formula	space group	system	functional	remark	WF [eV]	observed
HfZr2Ag intermetallic	P4/mmm	(110) face, 11.1 Å thick film	r2SCAN+D3(BJ)-ATM	-	3.8	-
HfGe (hafnium germanide)	Fm-3m	(001) face, 21.5 Å thick film	r2SCAN+SOC	-	4.4	-
NbMo2S5Se	Cm	ultrathin sheet, layer count 2	N12	doubtful	5.5	-
Ni5Ge (nickel germanide)	C2/m	(100) face, 14.7 Å thick film	r2SCAN+rVV10	-	4.5	-
SiC	Amm2	(010) surface, 15.7 Å film	PBEsol+D3	-	4.2	SiC (phase not stated): work function 3.5 eV (apparent (Richardson) work function, thermionic emission)
Hf2ZrTiN2 (hafnium zirconium titanium nitride)	Amm2	(010) face, 11.2 Å thick film	hybrid DFT (HSE06)	-	3.6	-
Co2Pt2Cu intermetallic	Imm2	(110) face, 8.5 Å thick film	SOGGA	-	5.2	-
Nb2RuAl3 intermetallic	P6_3/mmc	(10-10) face, 8.9 Å thick film	DFT (PBEsol)	-	4.1	-
TiCo6Sn6 intermetallic	P6/mmm	(10-11) face, 8.0 Å thick film	DFT (PBEsol)	doubtful	4.5	-
MnAuAg intermetallic	I4mm	(110) face, 4.7 Å thick film	DFT (r2SCAN)	-	4.3	-
Ti2PtAgAl2 intermetallic	P-6m2	(11-20) face, 4.4 Å thick film	MVS	-	4.5	-
SrMgAg intermetallic	-	(100) thin film, with a thickness of about 8 Å, orientation given in the ordered crystal's own axes	MGGAC	-	3.4	-
Zr3GaN	Cmcm	(110) surface, 9.7 Å film	r2SCAN+D3(BJ)-ATM	-	3.3	-
HfTa4Ir5 intermetallic	P4/mmm	(110) face, 4.1 Å thick film	hybrid DFT (HSE06)	-	4.3	-
Pd4Cu3Ga2 intermetallic	P-3m1	(10-10) face, 10.9 Å thick film	DFT (PBEsol)	-	4.7	-
HfMoN	P4/nmm	(100) surface, 9.5 Å film	DFT (PBEsol)	-	3.6	-
Nb10Mo intermetallic	C2/m	(001) face, 18.5 Å thick film	DFT (PBEsol)	-	3.9	-
WMo3Ru4 intermetallic	P-6m2	(11-20) face, 4.1 Å thick film	hybrid DFT (HSE06)	-	3.9	-
La3FeAu intermetallic	C2/m	(010) face, 5.7 Å thick film	DFT (PBEsol)	-	2.7	-
Cr2WMoN4 (chromium tungsten molybdenum nitride)	P-6m2	(11-20) face, 7.0 Å thick film	DFT (r2SCAN)	doubtful: the cells may be in different spin or electronic states, so their differences needn't come from the stated change	4.4	-
HfTa2MoC4 (hafnium tantalum molybdenum carbide)	C2/m	(010) face, 4.7 Å thick film	WC	-	4.2	-
Sr4Mg3Ag intermetallic	P4/mmm	(110) face, 5.7 Å thick film	hybrid DFT (HSE06)	-	2.6	-
Mg2Ir3Sb (magnesium iridium antimonide)	-	(10-10) thin film, with a thickness of about 8 Å, orientation given in the ordered crystal's own axes	hybrid DFT (HSE06)	-	4.2	-
Rh4PdAl5 intermetallic	P4/mmm	(110) face, 8.3 Å thick film	hybrid DFT (HSE06)	-	4.8	-